Simulation summary

At the r²SCAN level, CuPt8La3 (space group R3m, #160) shows an imaginary part of the interband dielectric function at 3 eV of 15 and an imaginary part of the interband dielectric function at 5 eV of 9.2.
At the r²SCAN level, UCa2Na3S6 (space group C2/m, #12) shows a theoretical minimum vertical gap between the valence and conduction bands of 1.53 eV and a theoretical electronic band gap Eg with SOC included of 1.27 eV.